First-principles data

Calculations on Bi1 Br6 Cs2 Li1 in Fm-3m with r²SCAN+rVV10 shifted to the HSE06 gap yield a long-wavelength refractive index of 1.99, an ε<sub>∞</sub> of 3.96, a n at 589 nm of 2.08, a reciprocal dispersive power of 16, a direct absorption onset at α = 1 μm⁻¹ of 4.12 eV and a theoretical offset of the absorption onset above the band gap of 0.43 eV.